Computed values

crystal, symmetry, case, theory, result
SnSi5, I-4m2, -, r²SCANh, "calculated direct gap Eg,dir 0.979 eV"
NiCoHfSi3, R3m, +0.5% biaxial strain in the (0001) plane, PET-OMAD-S (machine-learned potential), energy difference ΔE with respect to the unstrained lattice 0.537 meV/atom; avg. in-plane stress (+ = tension) 1.154 GPa